Q: What does r2SCAN meta-GGA give for V₄Mn₇NiGa₄ (P4̄3m, #215) (remark: doubtful)?
A: The crystal density is 7.110 g/cm³, the mean distance to the closest neighbouring atom is 2.576 Å, the lattice constant a is 6.002 Å, the mean Mn–neighbor distance (8 nearest neighbors) is 2.602 Å and the mean Ni–neighbor distance (8 nearest neighbors) is 2.578 Å.